DFT results

Within HSE12s, a neutral Si vacancy (site 4 of 4) in Nb4IrPd3Si4 (space group Pm) (24-atom cell) is found to have a density of states within about 0.4 eV of the Fermi level of 0.397 states/eV per atom.

Within DFT (LDA), Ir_Rh (14-fold site) in Rh3Ga4 (space group R-3m, No. 166) (substitution level 1/12) is found to have a density of states within about 0.4 eV of the Fermi level of 0.453 states/eV per atom.

MgYSn2 (space group I-42m, No. 121) was studied in DFT-HSE06, where its density of states within about 0.4 eV of the Fermi level equals 0.210 states/eV per atom.

Al substituting for In (12-fold site) in HfCoIn5 (space group P4/mmm) (1 in 20) was studied in rev-vdW-DF2, where its density of states within about 0.4 eV of the Fermi level equals 0.485 states/eV per atom.

ordered SrMg0.5Zn0.5 (space group Fm-3m, No. 225) was studied in DFT-HSE06, where its density of states within about 0.4 eV of the Fermi level equals 0.696 states/eV per atom.

Within LAK, RhSb3Se8 (space group R-3m, No. 166) is found to have a density of states within about 0.4 eV of the Fermi level of 0.365 states/eV per atom.

FeCu2Al2In2 (space group F222, No. 22) was studied in DFT-PBEsol, where its density of states within about 0.4 eV of the Fermi level equals 0.565 states/eV per atom, its spin polarisation near the Fermi level equals -26.35 %, its largest spin moment on one atom equals 0.549 μB and its energy of mixing from FeCu2Al4 and FeCu2In4 in the I4/mmm structure equals 64.92 meV/atom.

ordered Sc3AsTe1.5Se0.5 (space group C2/m, No. 12) was studied in r²SCAN+SOC, where its density of states within about 0.4 eV of the Fermi level equals 0.504 states/eV per atom.

Within DFT-HSE06, Pd substituting for Au in BaMg2Au (space group R3m) (1 in 8) is found to have a density of states within about 0.4 eV of the Fermi level of 0.584 states/eV per atom.

Within DFT-PBEsol, neutral V_Ta (site 1 of 3) in Ta7Cr (space group R-3m, No. 166) (32-atom host supercell) is found to have a density of states within about 0.4 eV of the Fermi level of 1.188 states/eV per atom.

Neutral Au_Cu in AuCu2Zn (space group P4/mmm, No. 123) (32-atom host supercell) was studied in r²SCAN+SOC, where its density of states within about 0.4 eV of the Fermi level equals 0.294 states/eV per atom.

PdNiAu2Sn6 (space group P21/c) was studied in N12, where its density of states within about 0.4 eV of the Fermi level equals 0.425 states/eV per atom.

CuSn2Sb3 (space group Cc) was studied in r²SCAN+SOC, where its density of states within about 0.4 eV of the Fermi level equals 0.122 states/eV per atom.

DyCu4Al8 (space group C2/m, No. 12) was studied in SOGGA, where its density of states within about 0.4 eV of the Fermi level equals 0.602 states/eV per atom, its spin polarisation near the Fermi level equals -58.46 % and its largest spin moment on one atom equals 4.586 μB.

WC-type VC was studied in DFT-HSE06, where its density of states within about 0.4 eV of the Fermi level equals 0.202 states/eV per atom, its spin polarisation near the Fermi level equals 20.51 % and its largest spin moment on one atom equals 0.911 μB.

As_Si (4-fold site) in Ca2Rh4AlSi3 (space group C222, No. 21) (substitution level 1/9) was studied in DFT-HSE06, where its density of states within about 0.4 eV of the Fermi level equals 0.319 states/eV per atom.

Zr5Sb4 (space group P6_3/mcm, No. 193) was studied in DFT-PBEsol, where its density of states within about 0.4 eV of the Fermi level equals 0.590 states/eV per atom.

Within rev-vdW-DF2, Hf substituting for Ti (site 1 of 5) in TiAl (space group P3m1) (1 in 20) is found to have a density of states within about 0.4 eV of the Fermi level of 0.879 states/eV per atom.

Neutral V_Rh in FeRhNi2 (space group P4/mmm, No. 123) (32-atom host supercell) was studied in DFT-PBEsol, where its density of states within about 0.4 eV of the Fermi level equals 1.025 states/eV per atom, its spin polarisation near the Fermi level equals -14.70 %, its net spin moment of the cell equals 37.55 μB and its largest spin moment on one atom equals 2.972 μB.

Within r²SCAN+SOC, neutral V_Mg (next to 1 Cu, 2 Ir, 5 La and 4 Mg) in Mg4La2IrCu (space group Amm2, No. 38) (24-atom host supercell) is found to have a density of states within about 0.4 eV of the Fermi level of 0.618 states/eV per atom.

Within WC, Al substituting for In in Mg2Rh3In (space group P4/mmm) (1 in 4) is found to have a density of states within about 0.4 eV of the Fermi level of 0.491 states/eV per atom.

Within DFT-HSE06, a neutral Rh vacancy in BaCaRh2Ge2 (space group P4mm) (24-atom cell) is found to have a density of states within about 0.4 eV of the Fermi level of 0.453 states/eV per atom.

Within DFT-HSE06, Cd_Ga in CaZn2GaSi (space group I-4m2, No. 119) (substitution level 1/5) is found to have a density of states within about 0.4 eV of the Fermi level of 0.212 states/eV per atom.

Neutral Ta_Hf in HfTaB4 (space group P6/mmm, No. 191) (54-atom host supercell) was studied in DFT-HSE06, where its density of states within about 0.4 eV of the Fermi level equals 0.213 states/eV per atom.